## K2VCl3F (Immm, orthorhombic)
r2SCAN results
remark: not the ground state
orientationally averaged effective hole mass (harmonic average): 2.369 m_0
maximum local spin moment: 2.375 μB

## Cu8SF6 (R-3)
LDA+U results
remark: doubtful: the gap is so narrow that the bands may be inverted
orientationally averaged effective hole mass (harmonic average): 1.604 m_0

## Rb2NaAgTiTe4 (C222)
r2SCAN results
orientationally averaged effective hole mass (harmonic average): 0.704 m_0

## LiZnBO3 (P-1)
PBEsol results
remark: doubtful
orientationally averaged effective hole mass (harmonic average): 2.575 m_0

## InGa4SbP4 (Cm)
PBEsol results
orientationally averaged effective hole mass (harmonic average): 0.266 m_0
Hill-averaged shear modulus G_H: 42.67 GPa
isotropic Young's modulus in the Voigt–Reuss–Hill (VRH) scheme: 107.0 GPa
highest zone-center phonon frequency of the computed cell: 368.6 1/cm
excess enthalpy over a mechanical mixture of Imm2 InGa4Sb5 and Imm2 InGa4P5: 26.94 meV/atom
ν (Hill average): 0.254

## Rb2LaBiS4 (P2/m)
vdW-DF3-opt1 results
orientationally averaged effective hole mass (harmonic average): 0.666 m_0

## AgSr2Br5 (C2/c, monoclinic)
r2SCAN results
remark: doubtful
orientationally averaged effective hole mass (harmonic average): 0.951 m_0

## trisodium vanadate (P-43m, cubic)
PBEsol results
remark: doubtful
orientationally averaged effective hole mass (harmonic average): 6.430 m_0